DFT results

We ran r²SCAN on wurtzite AlSb [P63mc] ((0001) in-plane biaxial strain of +1.5%, no out-of-plane cell relaxation) and found that its mean distance to the nearest neighbour is 2.701 Å, its shortest distance from Sb to its first shell of neighbours is 2.701 Å and its longest distance from Sb to its first shell of neighbours is 2.706 Å.